scalar-relativistic r²SCAN run on pair of neutral Ni and Rb atoms in vacuum, lowest-energy electronic state found finished: E(HOMO) at a distance of 0.6 Å = -2.45 eV, E(HOMO) at a distance of 0.7 Å = -2.69 eV, E(HOMO) at a distance of 0.8 Å = -2.69 eV, E(HOMO) at a distance of 0.9 Å = -2.83 eV, E(HOMO) at a distance of 1 Å = -2.96 eV, E(HOMO) at a distance of 1.1 Å = -3.02 eV
scalar-relativistic r²SCAN run on pair of neutral Si and Ni atoms in vacuum, lowest-energy electronic state found finished: E(HOMO) at a distance of 0.5 Å = -5.36 eV, E(HOMO) at a distance of 0.6 Å = -5.56 eV, E(HOMO) at a distance of 0.7 Å = -4.49 eV, E(HOMO) at a distance of 0.8 Å = -5.33 eV, E(HOMO) at a distance of 0.9 Å = -4.88 eV, E(HOMO) at a distance of 1 Å = -4.53 eV
scalar-relativistic r²SCAN run on pair of neutral Mn and Os atoms in vacuum, lowest-energy electronic state found finished: E(HOMO) at a distance of 0.7 Å = -4.67 eV, E(HOMO) at a distance of 0.8 Å = -4.40 eV, E(HOMO) at a distance of 0.9 Å = -4.36 eV, E(HOMO) at a distance of 1 Å = -4.31 eV, E(HOMO) at a distance of 1.1 Å = -3.56 eV, E(HOMO) at a distance of 1.2 Å = -3.66 eV
scalar-relativistic r²SCAN run on pair of neutral Rh and In atoms in vacuum, lowest-energy electronic state found finished: E(HOMO) at a distance of 0.35 Å = -4.57 eV, E(HOMO) at a distance of 0.4 Å = -5.06 eV, E(HOMO) at a distance of 0.45 Å = -4.39 eV, E(HOMO) at a distance of 0.5 Å = -5.53 eV, E(HOMO) at a distance of 0.6 Å = -4.75 eV, E(HOMO) at a distance of 0.7 Å = -5.17 eV
scalar-relativistic r²SCAN run on pair of neutral As and Kr atoms in vacuum, lowest-energy electronic state found finished: E(HOMO) at a distance of 0.3 Å = -2.70 eV, E(HOMO) at a distance of 0.35 Å = -3.07 eV, E(HOMO) at a distance of 0.4 Å = -2.23 eV, E(HOMO) at a distance of 0.45 Å = -2.29 eV, E(HOMO) at a distance of 0.5 Å = -3.97 eV, E(HOMO) at a distance of 0.6 Å = -3.74 eV
scalar-relativistic r²SCAN run on an isolated pair of neutral Be and Y atoms, lowest electronic state found finished: E(HOMO) at a distance of 2.4 Å = -3.70 eV
scalar-relativistic r²SCAN run on pair of neutral Kr and Te atoms in vacuum, lowest-energy electronic state found finished: E(HOMO) at a distance of 1.3 Å = -4.28 eV, E(HOMO) at a distance of 1.4 Å = -4.35 eV, E(HOMO) at a distance of 1.5 Å = -4.43 eV, E(HOMO) at a distance of 1.6 Å = -4.52 eV, E(HOMO) at a distance of 1.8 Å = -4.71 eV, E(HOMO) at a distance of 2 Å = -4.88 eV
scalar-relativistic r²SCAN run on pair of neutral Mg and Ag atoms in vacuum, lowest-energy electronic state found finished: E(HOMO) at a distance of 1.8 Å = -3.76 eV, E(HOMO) at a distance of 2 Å = -3.84 eV, E(HOMO) at a distance of 2.2 Å = -3.91 eV, E(HOMO) at a distance of 2.4 Å = -3.98 eV